Computed values

Task: estimate the r²SCAN+U result for the (0001) surface of Cs4ZnP2 (R-3m).
Answer: ionization potential 1.91 eV